Computed values

Within GGA-PBEsol, a neutral vacant vanadium site in vanadium germanide (VGe3) (space group No. 223) (in the germanium-rich limit, using a cell of 32 atoms) (remark: doubtful) is found to have a defect formation enthalpy ΔHf of 1.5 eV. Within PET-MAD-S 1.6 (machine-learned potential), neutral antisite Zr on the Ti sublattice (next to 1 Hf, 3 Ti and 12 W) in ordered Hf0.25Zr0.25Ti0.5W2 (space group No. 156) (36-atom simulation cell, with respect to the elemental phases) is found to have a defect formation enthalpy ΔHf of -0.3 eV. A neutral vacant O site in rutile-type IrO2 (in the iridium-rich limit, using a cell of 24 atoms) was studied in DFT-LDA (remark: doubtful: it includes the strain energy of another functional's geometry), where its defect formation enthalpy ΔHf equals 2.7 eV. A neutral Ga-on-Al antisite in GaAlP2 (space group R3m) (28-atom cell, from the pure elements) was studied in PET-OMat-S (machine-learned potential), where its defect formation enthalpy ΔHf equals 0.2 eV.